Calculated properties

At the Tersoff (force field) level, Ge3Si7 in Cm, #8 ((100)-plane biaxial strain: +2%, cell clamped out of plane) shows an E_strain of 11.04 meV per atom and an average of the two in-plane principal stresses (tension taken as positive) of 4.082 GPa. According to SevenNet-0 (machine-learned potential), Al2MgO4 spinel has a ΔH_f of -3.01 eV atom⁻¹. When it is measured, the formation enthalpy is -2299.9 kJ/mol (298 K).